Calculated properties

When Ag$_3$K [Pm$\bar{3}$m, No. 221] is calculated with PBE (remark: doubtful: the cell and its end members may not have kept one structure), the ΔH$_{mix}$ from the Fm$\bar{3}$m end members K and Ag is 269.2 meV atom⁻¹.